With HSE06 with spin-orbit coupling, we obtain for hexagonal Rb3Sb in P6_3/mmc a theoretical band gap of 0.6 eV. When Rb3Sb (cubic, Li3Bi type, Fm-3m) is measured, the band gap is 1.0 eV (p-type). With HSE, we obtain for Cs2CuAuH6 in I4/mmm a theoretical band gap of 3.0 eV. With r²SCAN, we obtain for Sc2W3Ir3 in P4/mmm a theoretical band gap of 0.0 eV. Calculations on Ra2PaSbO6 in R-3 with HSE yield a theoretical band gap of 3.2 eV. With HSE, we obtain for BaCO3 in P-42_1m a theoretical band gap of 5.4 eV. With r2SCAN+U, we obtain for VReF6 in P4/m a theoretical band gap of 0.6 eV. Calculations on Si3O4(OH)4 in C2 with DD-r2SCANH yield a theoretical band gap of 10.5 eV. Calculations on LaRh2Ge2 in P4/nmm with r²SCAN yield a theoretical band gap of 0.0 eV.